According to DFT-r2SCAN, LaCu2In (space group Pmma, no. 51) has a 5s-projected electron count per In site in the occupied bands of 1.2, an In 5s-band center vs. EF (occupied states) of -5.64 eV, a 5p-projected electron count per In site in the occupied bands of 2.2 and an In 5p-band center vs. EF (occupied states) of -2.13 eV.